Relaxed structures from a DFT study of S on P's site at the In core of the 30° Shockley partial in InP (F-43m)

They can include metastable forms and reference structures, such as a clean host or a free molecule. Learned potentials proposed many of the starting structures, and made any amorphous part.

The defect in the dipole's cell (In288P287S, charge +1), relaxed in r2SCAN:
576
Lattice="22.3452 -20.4671 0.9988 21.172 20.4671 -0.9253 0 0 16.707" pbc="T T T"
P 13.006 9.793 -0.406
In 27.546 7.219 -0.257
P 27.513 9.775 -0.257
In 15.434 10.63 -0.275
In 29.907 10.642 -0.34
P 17.894 6.39 -0.228
P 25.141 6.373 -0.197
In 20.314 7.226 -0.193
P 20.285 9.782 -0.207
In 22.699 10.626 -0.203
P 15.468 13.197 -0.25
P 22.701 13.184 -0.162
In 17.898 14.033 -0.171
In 25.107 14.034 -0.197
In 25.214 3.819 -0.137
P 17.975 16.593 -0.074
P 25.132 16.59 -0.113
In 20.4 17.467 -0.054
In 15.858 0.443 0.034
In 22.937 0.414 0.022
P 13.521 -0.479 0.14
In 27.992 -2.979 0.233
In 13.548 -3.035 0.294
P 30.529 -7.223 0.391
P 32.96 -3.727 0.368
In 11.176 -6.568 0.486
In 32.948 -6.326 0.482
P 11.227 -4.052 0.496
P 8.737 -7.284 0.622
In 6.349 -3.006 0.74
In 35.408 -3.03 0.83
P 6.396 -0.442 0.875
In 4.064 0.471 0.997
P 42.969 -0.441 1.106
In 40.588 0.443 1.174
P 4.409 3.005 1.248
S 35.675 -0.41 1.298
In 6.862 3.835 1.307
P 6.923 6.392 1.422
In 35.917 3.902 1.518
P 9.976 -0.638 1.633
P 35.97 6.444 1.558
In 9.361 7.207 1.617
P 11.892 2.923 1.718
P 33.527 3.11 1.671
In 31.142 7.288 1.702
P 31.13 9.832 1.732
In 11.795 10.671 1.663
In 14.302 3.827 1.844
P 14.244 6.385 1.763
P 28.76 6.387 1.827
P 16.654 9.789 1.823
In 26.311 10.626 1.839
In 28.818 3.829 1.887
P 21.523 6.377 1.903
In 16.668 7.229 1.85
In 23.935 7.223 1.892
P 23.904 9.779 1.883
In 19.076 10.629 1.881
P 19.095 13.189 1.921
P 26.306 13.182 1.876
In 21.511 14.042 1.936
P 31.285 -0.458 1.965
P 19.181 2.976 1.952
P 26.423 2.969 1.956
In 21.594 3.822 1.967
P 21.571 16.6 2.031
In 23.983 17.468 2.002
P 24.173 -0.442 2.108
In 12.245 0.411 2.143
In 19.345 0.427 2.133
In 26.571 0.417 2.069
P 16.945 -0.426 2.184
P 19.534 -17.473 2.302
In 21.947 -16.612 2.252
P 22.007 -14.057 2.337
In 24.425 -13.207 2.342
In 21.994 -6.392 2.339
P 21.927 -3.837 2.263
In 17.101 -2.98 2.299
In 24.34 -2.992 2.27
In 17.204 -13.188 2.397
P 17.202 -10.637 2.427
P 24.446 -10.649 2.372
In 19.611 -9.792 2.376
In 26.866 -9.806 2.417
P 19.583 -7.237 2.358
P 26.856 -7.246 2.385
In 14.752 -6.404 2.449
P 14.708 -3.847 2.409
P 29.231 -3.839 2.356
In 31.644 -2.955 2.411
In 33.484 0.689 2.434
In 29.277 -6.397 2.462
In 9.964 -3.103 2.479
P 31.728 -10.682 2.562
In 12.374 -9.818 2.568
P 12.357 -7.269 2.61
P 34.162 -7.214 2.599
In 7.534 -6.436 2.718
In 36.594 -6.398 2.822
P 7.56 -3.885 2.778
In 7.827 0.431 2.805
P 36.657 -3.816 2.92
In 39.116 -3.01 3.013
P 2.979 -0.439 3.104
P 39.359 -0.456 3.226
In 0.595 0.439 3.166
P 8.136 2.931 3.379
In 37.019 0.442 3.463
P 37.095 2.998 3.578
In 10.593 3.726 3.746
P 10.585 6.311 3.728
In 34.773 7.271 3.667
In 32.376 3.984 3.794
P 32.346 6.508 3.79
In 13.001 7.214 3.833
P 13.005 9.79 3.772
In 29.924 10.657 3.832
In 27.553 7.238 3.917
P 27.524 9.793 3.918
In 15.429 10.641 3.898
P 15.453 13.211 3.923
P 15.525 2.971 3.969
P 30.035 2.965 3.958
In 17.951 3.818 4.026
In 25.213 3.823 4.036
P 17.886 6.376 3.95
P 25.15 6.379 3.978
In 20.307 7.221 3.986
P 20.287 9.78 3.97
In 22.701 10.632 3.974
P 22.716 13.192 4.014
In 17.883 14.041 4.008
In 25.126 14.05 3.979
In 30.12 0.388 4.094
P 22.813 2.97 4.062
P 17.943 16.602 4.111
P 25.193 16.613 4.063
In 20.369 17.462 4.126
P 27.736 -0.453 4.191
P 20.58 -0.437 4.207
In 15.659 0.426 4.236
In 22.973 0.419 4.187
P 23.133 -17.472 4.34
In 25.556 -16.609 4.344
In 20.719 -2.988 4.346
In 18.334 -16.613 4.401
P 25.629 -14.053 4.435
In 20.801 -13.203 4.432
P 23.207 -7.242 4.436
In 18.378 -6.393 4.45
P 18.317 -3.84 4.38
P 25.563 -3.846 4.378
In 27.98 -2.996 4.42
P 13.22 -0.435 4.369
P 18.39 -14.057 4.476
In 28.055 -13.208 4.502
P 20.813 -10.646 4.463
P 28.09 -10.646 4.518
In 16.002 -9.798 4.527
In 23.228 -9.798 4.458
P 15.975 -7.247 4.519
In 25.626 -6.402 4.463
P 32.984 -3.737 4.55
In 13.476 -2.986 4.476
P 13.602 -10.656 4.623
In 30.518 -9.799 4.631
P 30.53 -7.224 4.569
In 11.114 -6.36 4.672
In 32.949 -6.325 4.664
P 11.058 -3.769 4.689
P 8.733 -7.257 4.797
In 6.437 -2.998 4.908
In 35.441 -2.99 5.031
P 6.74 -0.439 4.999
In 4.297 0.429 5.139
In 33.6 0.652 5.227
P 42.88 -0.444 5.289
In 40.497 0.433 5.375
P 4.446 2.983 5.415
P 35.838 -0.487 5.512
In 6.885 3.818 5.465
P 6.933 6.38 5.585
In 35.947 3.911 5.702
P 35.978 6.453 5.746
In 9.364 7.205 5.786
In 11.793 10.67 5.84
P 11.84 2.888 5.926
P 33.56 3.116 5.864
P 14.229 6.362 5.944
In 31.138 7.294 5.899
P 31.129 9.836 5.911
In 14.272 3.796 6.032
In 28.811 3.832 6.027
P 28.756 6.389 5.998
In 16.656 7.219 6.024
P 16.647 9.783 5.993
In 26.31 10.62 6.016
P 19.188 2.976 6.126
P 26.417 2.969 6.127
In 21.6 3.821 6.142
P 21.526 6.376 6.078
In 23.937 7.22 6.066
P 23.902 9.776 6.059
In 19.071 10.626 6.054
P 19.094 13.187 6.09
P 26.299 13.174 6.059
In 21.51 14.043 6.106
P 31.457 -0.392 6.178
P 21.574 16.602 6.193
In 23.985 17.478 6.158
P 16.966 -0.436 6.281
P 24.15 -0.445 6.299
In 19.361 0.426 6.267
In 26.539 0.417 6.268
In 21.927 -16.612 6.432
P 21.924 -3.838 6.449
P 19.513 -17.478 6.48
P 22.001 -14.056 6.515
In 24.416 -13.198 6.521
P 24.446 -10.641 6.549
P 19.581 -7.235 6.543
In 21.993 -6.393 6.521
P 14.709 -3.857 6.535
P 29.256 -3.817 6.531
In 17.101 -2.988 6.455
In 24.336 -2.995 6.452
In 17.21 -13.182 6.58
P 17.204 -10.631 6.613
In 19.612 -9.789 6.558
In 26.868 -9.797 6.597
P 26.865 -7.237 6.562
In 14.758 -6.411 6.606
In 29.287 -6.382 6.638
In 31.675 -2.918 6.579
In 12.102 0.403 6.564
P 31.728 -10.686 6.736
In 12.374 -9.825 6.704
P 12.36 -7.277 6.699
P 34.16 -7.221 6.779
In 7.528 -6.452 6.907
In 9.927 -3.104 6.918
In 36.593 -6.408 7.019
P 7.528 -3.905 6.999
P 36.647 -3.847 7.129
In 39.088 -2.996 7.208
P 3.002 -0.426 7.19
In 7.683 0.448 7.232
In 0.608 0.438 7.28
P 39.317 -0.444 7.464
In 36.937 0.458 7.637
P 8.091 2.967 7.581
P 9.932 -0.63 7.743
P 37.103 3.01 7.771
In 34.76 7.287 7.848
In 10.561 3.745 7.943
P 10.575 6.324 7.907
P 13.005 9.79 7.948
In 32.355 3.91 7.962
P 32.353 6.459 7.962
In 12.996 7.216 8.011
In 29.908 10.641 8.011
P 15.554 2.977 8.142
P 29.995 3.001 8.127
P 17.893 6.391 8.124
In 27.547 7.218 8.096
P 20.284 9.783 8.145
P 27.514 9.774 8.096
In 15.434 10.629 8.077
P 15.467 13.192 8.104
In 30.171 0.457 8.214
P 22.81 2.967 8.242
In 17.966 3.838 8.196
In 25.215 3.818 8.216
P 25.142 6.373 8.156
In 20.313 7.227 8.16
In 22.698 10.627 8.15
P 22.7 13.184 8.19
In 17.892 14.039 8.181
In 25.106 14.035 8.156
P 25.131 16.591 8.24
P 27.783 -0.436 8.341
P 17.966 16.599 8.276
In 20.391 17.469 8.298
P 20.534 -0.432 8.392
In 15.858 0.443 8.387
In 22.938 0.414 8.374
P 23.138 -17.474 8.504
In 25.562 -16.613 8.501
In 20.7 -2.984 8.523
P 13.521 -0.479 8.494
In 18.334 -16.611 8.588
P 25.632 -14.057 8.601
In 20.803 -13.201 8.612
P 20.819 -10.645 8.641
In 23.232 -9.796 8.637
P 23.215 -7.24 8.613
In 18.363 -6.388 8.629
In 25.632 -6.395 8.638
P 18.294 -3.832 8.56
P 25.574 -3.839 8.552
In 13.548 -3.035 8.648
In 27.991 -2.981 8.589
P 18.395 -14.055 8.656
In 28.061 -13.222 8.669
P 28.091 -10.656 8.692
In 15.985 -9.791 8.707
P 15.955 -7.236 8.701
P 30.527 -7.23 8.746
P 32.975 -3.745 8.725
P 13.575 -10.626 8.803
In 30.516 -9.804 8.805
In 11.178 -6.57 8.84
In 32.946 -6.327 8.839
P 11.227 -4.054 8.849
P 8.738 -7.285 8.974
In 6.348 -3.005 9.093
In 35.413 -2.933 9.204
P 6.394 -0.442 9.227
In 4.061 0.47 9.349
P 42.962 -0.44 9.458
In 40.571 0.427 9.528
P 35.621 -0.4 9.648
P 4.407 3.004 9.602
In 6.86 3.834 9.661
P 6.921 6.39 9.776
In 35.924 3.89 9.881
P 35.971 6.438 9.916
P 9.976 -0.639 9.986
P 33.521 3.126 10.043
In 9.359 7.205 9.971
In 11.794 10.67 10.018
P 11.892 2.923 10.072
P 14.243 6.385 10.117
In 31.143 7.29 10.057
P 31.13 9.834 10.085
In 14.302 3.827 10.197
In 28.819 3.828 10.24
P 28.761 6.387 10.179
In 16.669 7.228 10.204
In 23.935 7.222 10.245
P 16.654 9.788 10.176
P 23.903 9.779 10.235
In 19.075 10.63 10.233
In 26.312 10.625 10.192
P 26.305 13.181 10.229
P 31.264 -0.453 10.329
P 19.181 2.977 10.305
P 26.424 2.969 10.308
In 21.595 3.822 10.32
P 21.524 6.377 10.255
P 19.094 13.189 10.271
In 21.51 14.042 10.289
In 26.569 0.416 10.421
P 21.57 16.601 10.381
In 23.981 17.468 10.355
P 16.945 -0.426 10.538
P 24.172 -0.442 10.46
In 12.244 0.411 10.497
In 19.346 0.428 10.486
In 21.939 -16.616 10.607
P 21.927 -3.837 10.616
In 24.339 -2.993 10.623
P 19.53 -17.482 10.656
P 22.007 -14.06 10.691
In 24.423 -13.209 10.696
P 24.445 -10.651 10.726
In 19.611 -9.791 10.73
P 19.583 -7.237 10.712
P 26.855 -7.248 10.739
In 21.994 -6.392 10.693
P 29.229 -3.84 10.71
In 17.101 -2.979 10.653
In 31.644 -2.951 10.742
In 33.505 0.662 10.684
In 17.201 -13.189 10.754
P 17.202 -10.637 10.782
In 26.865 -9.807 10.771
In 14.752 -6.403 10.803
In 29.275 -6.398 10.813
P 14.708 -3.847 10.763
In 9.963 -3.105 10.832
P 31.727 -10.685 10.915
In 12.375 -9.819 10.924
P 12.357 -7.269 10.965
P 34.163 -7.22 10.953
In 7.534 -6.438 11.07
P 7.56 -3.886 11.13
In 36.596 -6.404 11.179
In 7.827 0.43 11.158
P 36.661 -3.842 11.271
In 39.108 -3.01 11.37
P 2.977 -0.439 11.457
In 0.591 0.437 11.517
P 39.365 -0.461 11.597
In 36.977 0.377 11.721
P 8.136 2.93 11.732
P 37.098 2.957 11.932
In 34.774 7.268 12.022
In 10.593 3.726 12.1
P 10.584 6.311 12.082
P 32.344 6.518 12.148
P 13.005 9.789 12.126
In 32.372 3.993 12.154
In 13.001 7.213 12.188
In 29.924 10.657 12.186
P 15.525 2.972 12.323
P 30.032 2.97 12.314
P 17.887 6.376 12.304
P 25.15 6.379 12.331
In 20.307 7.221 12.339
In 27.553 7.237 12.269
P 20.287 9.78 12.322
P 27.524 9.792 12.272
In 15.431 10.634 12.255
In 22.702 10.631 12.327
P 15.458 13.201 12.279
In 25.127 14.05 12.332
P 22.813 2.97 12.415
In 17.952 3.818 12.379
In 25.213 3.823 12.389
P 22.716 13.192 12.366
In 17.886 14.034 12.362
P 25.192 16.612 12.415
P 27.726 -0.452 12.547
In 22.974 0.419 12.541
In 30.11 0.392 12.45
P 17.952 16.594 12.459
In 20.374 17.462 12.479
P 20.581 -0.437 12.56
In 15.659 0.426 12.589
P 23.131 -17.474 12.693
In 25.553 -16.611 12.697
P 18.317 -3.84 12.734
P 25.561 -3.847 12.731
In 20.718 -2.988 12.7
P 13.22 -0.435 12.722
In 18.318 -16.625 12.752
P 18.39 -14.065 12.828
P 25.629 -14.054 12.789
In 20.798 -13.207 12.784
P 20.812 -10.648 12.817
In 23.227 -9.8 12.811
P 23.207 -7.243 12.79
In 18.378 -6.393 12.803
In 25.625 -6.403 12.816
In 13.475 -2.986 12.829
In 27.977 -2.994 12.77
In 28.054 -13.209 12.855
P 28.09 -10.646 12.871
In 16.002 -9.797 12.881
P 15.975 -7.247 12.874
P 30.531 -7.224 12.921
P 32.985 -3.732 12.892
P 13.603 -10.657 12.979
In 30.518 -9.798 12.983
In 11.114 -6.359 13.026
In 32.948 -6.319 13.01
P 11.058 -3.768 13.043
P 8.733 -7.257 13.151
In 6.436 -2.999 13.261
In 35.445 -2.981 13.36
P 6.74 -0.439 13.352
In 4.297 0.429 13.491
In 33.573 0.665 13.482
P 42.888 -0.445 13.648
In 40.505 0.43 13.718
P 4.447 2.983 13.767
In 6.886 3.818 13.818
P 35.808 -0.478 13.856
P 6.934 6.381 13.938
In 35.946 3.895 14.032
P 35.98 6.44 14.099
In 9.365 7.207 14.14
P 33.559 3.11 14.212
In 11.794 10.673 14.193
P 11.841 2.888 14.279
P 14.229 6.362 14.298
In 31.136 7.298 14.255
P 31.127 9.84 14.267
In 14.273 3.796 14.386
In 28.807 3.834 14.379
P 21.526 6.376 14.431
P 28.755 6.392 14.353
In 16.657 7.217 14.379
In 23.937 7.22 14.419
P 16.649 9.78 14.35
P 23.902 9.776 14.412
In 19.073 10.623 14.408
In 26.31 10.62 14.369
P 19.098 13.183 14.444
P 26.299 13.174 14.412
P 31.458 -0.376 14.528
P 19.189 2.976 14.48
P 26.414 2.97 14.482
In 21.6 3.821 14.496
In 21.513 14.041 14.46
P 21.578 16.601 14.547
In 23.989 17.477 14.512
P 16.967 -0.436 14.634
In 19.361 0.426 14.621
In 26.536 0.417 14.624
P 24.148 -0.446 14.655
P 19.512 -17.482 14.832
In 21.926 -16.613 14.785
P 21.924 -3.839 14.803
In 17.1 -2.988 14.809
In 24.335 -2.995 14.805
P 22 -14.057 14.867
In 17.208 -13.186 14.928
In 24.416 -13.198 14.874
P 24.446 -10.641 14.902
In 19.612 -9.791 14.911
P 19.581 -7.236 14.897
P 26.865 -7.236 14.915
In 21.992 -6.393 14.875
P 14.709 -3.856 14.889
P 29.255 -3.816 14.883
In 31.667 -2.897 14.903
In 12.103 0.403 14.918
P 17.203 -10.635 14.966
In 26.868 -9.797 14.95
In 14.757 -6.411 14.959
In 29.288 -6.38 14.988
P 31.729 -10.684 15.089
In 12.374 -9.823 15.057
P 12.359 -7.276 15.053
P 34.161 -7.214 15.129
In 7.527 -6.452 15.26
In 9.927 -3.102 15.272
In 36.597 -6.413 15.367
P 7.528 -3.905 15.353
P 36.664 -3.84 15.46
P 3.008 -0.427 15.545
In 39.112 -3.012 15.558
In 0.616 0.439 15.634
In 7.683 0.448 15.585
P 39.343 -0.46 15.826
In 36.984 0.459 15.895
P 8.091 2.967 15.935
P 9.932 -0.629 16.097
P 37.092 2.996 16.128
In 34.758 7.286 16.192
In 10.562 3.746 16.296
In 32.352 3.905 16.296
P 10.575 6.325 16.261
P 32.352 6.456 16.316
In 12.997 7.217 16.364
P 15.554 2.977 16.496
P 29.991 3.004 16.481
In 30.172 0.46 16.558
P 22.809 2.967 16.597
In 17.967 3.837 16.55
P 20.533 -0.432 16.746
P 27.786 -0.435 16.698
P 23.141 -17.473 16.857
In 18.333 -16.619 16.937
In 25.565 -16.612 16.854
P 18.293 -3.832 16.913
P 25.576 -3.838 16.906
In 20.7 -2.984 16.877
P 18.391 -14.062 17.007
P 25.633 -14.055 16.954
In 20.801 -13.205 16.964
In 28.063 -13.22 17.022
P 28.093 -10.653 17.045
P 20.818 -10.648 16.994
In 23.231 -9.798 16.99
P 23.215 -7.241 16.966
In 18.363 -6.388 16.982
In 25.632 -6.395 16.991
In 15.985 -9.792 17.058
P 15.955 -7.237 17.054
P 13.574 -10.628 17.154
In 30.519 -9.801 17.158
